Simulation summary

Within r²SCAN+U, Mg(VO)4(PO4)4 in P1, #1 is found to have a hole mass (along a) of 2.7 m_e. Ba2AuScO4 in P4/mmm, #123 was studied in r²SCAN, where its hole mass (in the ab plane) equals 2.8 m_e and its hole mass (along c) equals 1.1 m_e. CaScBO4 in P2_1/m, #11 was studied in r²SCAN, where its hole mass (along b) equals 0.71 m_e, its hole mass (at 5° from [101]) equals 4.2 m_e and its hole mass (at 10° from [10−1]) equals 19 m_e. Within r²SCAN+U+rVV10, TlVSbI6 in P312, #149 is found to have a hole mass (in the ab plane) of 7.5 m_e and a hole mass (along c) of 7.0 m_e. Within r²SCAN+rVV10, hydrazine borane (BN2H7) is found to have a hole mass (along a) of 4.1 m_e, a hole mass (along c) of 8.6 m_e and a hole mass (along b) of 8.9 m_e. Within r²SCAN+U, NiMn5(PO4)6 in R3, #146 is found to have a hole mass (in the ab plane) of 20 m_e and a hole mass (along c) of 4.4 m_e. Y4TeSe5 in C2/m was studied in r²SCAN+rVV10, where its hole mass (at 26° from [101]) equals 0.35 m_e, its hole mass (along b) equals 1.1 m_e and its hole mass (at 15° from [10−1]) equals 2.3 m_e. Within r²SCAN, ErHPo in P-6m2, #187 is found to have a hole mass (in the ab plane) of 0.19 m_e and a hole mass (along c) of 1.0 m_e.